{"compound": "Zr2Be2In", "space_group": "P4/mbm", "method": "r2SCAN meta-GGA", "root-mean-square Fermi velocity [10⁵ m/s]": 3.79, "plasma frequency along a [eV]": 2.90, "plasma frequency along b [eV]": 2.90, "plasma frequency along c [eV]": 3.65}
{"compound": "YCu2P2", "space_group": "P-3m1", "method": "r2SCAN meta-GGA", "root-mean-square Fermi velocity [10⁵ m/s]": 5.68, "plasma frequency along a [eV]": 4.86, "plasma frequency along b [eV]": 4.86, "plasma frequency along c [eV]": 4.61}
{"compound": "rock salt zirconium nitride", "method": "r2SCAN meta-GGA", "root-mean-square Fermi velocity [10⁵ m/s]": 10.59, "plasma frequency along a [eV]": 8.93, "plasma frequency along b [eV]": 8.93, "plasma frequency along c [eV]": 8.93}
{"compound": "1T-niobium ditelluride", "space_group": "P-3m1", "method": "r2SCAN meta-GGA", "root-mean-square Fermi velocity [10⁵ m/s]": 4.76, "plasma frequency along a [eV]": 4.32, "plasma frequency along b [eV]": 4.32, "plasma frequency along c [eV]": 2.84}
{"compound": "Y3HfN4", "space_group": "Pm-3m", "method": "r2SCAN meta-GGA", "root-mean-square Fermi velocity [10⁵ m/s]": 9.21, "plasma frequency along a [eV]": 4.69, "plasma frequency along b [eV]": 4.69, "plasma frequency along c [eV]": 4.69}
{"compound": "diplatinum silicide (Pt2Si)", "space_group": "I4/mmm", "method": "r2SCAN meta-GGA", "root-mean-square Fermi velocity [10⁵ m/s]": 11.57, "plasma frequency along a [eV]": 6.20, "plasma frequency along b [eV]": 6.20, "plasma frequency along c [eV]": 9.18}
{"compound": "GaTa4Te4Se4", "space_group": "F-43m", "method": "r2SCAN meta-GGA", "root-mean-square Fermi velocity [10⁵ m/s]": 0.69, "plasma frequency along a [eV]": 0.55, "plasma frequency along b [eV]": 0.55, "plasma frequency along c [eV]": 0.55}
{"compound": "MoBe3", "space_group": "R-3m", "method": "r2SCAN meta-GGA", "root-mean-square Fermi velocity [10⁵ m/s]": 5.25, "plasma frequency along a [eV]": 4.00, "plasma frequency along b [eV]": 4.00, "plasma frequency along c [eV]": 3.21}
{"compound": "Hf3SiC2", "space_group": "P63/mmc", "method": "r2SCAN meta-GGA", "root-mean-square Fermi velocity [10⁵ m/s]": 7.28, "plasma frequency along a [eV]": 5.07, "plasma frequency along b [eV]": 5.07, "plasma frequency along c [eV]": 4.70}
{"compound": "Ba2Cd3Bi4", "space_group": "Cmce", "method": "r2SCAN meta-GGA", "root-mean-square Fermi velocity [10⁵ m/s]": 5.15, "plasma frequency along a [eV]": 4.30, "plasma frequency along b [eV]": 1.19, "plasma frequency along c [eV]": 1.68}
{"compound": "C54 TiSi2", "space_group": "Fddd", "method": "r2SCAN meta-GGA", "root-mean-square Fermi velocity [10⁵ m/s]": 6.53, "plasma frequency along a [eV]": 5.41, "plasma frequency along b [eV]": 5.46, "plasma frequency along c [eV]": 5.12}
{"compound": "Ti4C3Bi", "space_group": "R-3m", "method": "r2SCAN meta-GGA", "root-mean-square Fermi velocity [10⁵ m/s]": 3.99, "plasma frequency along a [eV]": 4.43, "plasma frequency along b [eV]": 4.43, "plasma frequency along c [eV]": 1.89}
{"compound": "Hf4CN", "space_group": "P-3m1", "method": "r2SCAN meta-GGA", "root-mean-square Fermi velocity [10⁵ m/s]": 3.39, "plasma frequency along a [eV]": 3.91, "plasma frequency along b [eV]": 3.91, "plasma frequency along c [eV]": 3.06}
{"compound": "Nb2Ru3Zn", "space_group": "P-3m1", "method": "r2SCAN meta-GGA", "root-mean-square Fermi velocity [10⁵ m/s]": 4.30, "plasma frequency along a [eV]": 2.34, "plasma frequency along b [eV]": 2.34, "plasma frequency along c [eV]": 2.45}
{"compound": "Na2Ba2In", "space_group": "P4/mbm", "method": "r2SCAN meta-GGA", "root-mean-square Fermi velocity [10⁵ m/s]": 2.47, "plasma frequency along a [eV]": 1.96, "plasma frequency along b [eV]": 1.96, "plasma frequency along c [eV]": 2.04}
{"compound": "Sc3TiNi4", "space_group": "P4/mmm", "method": "r2SCAN meta-GGA", "root-mean-square Fermi velocity [10⁵ m/s]": 4.50, "plasma frequency along a [eV]": 5.43, "plasma frequency along b [eV]": 5.43, "plasma frequency along c [eV]": 2.88}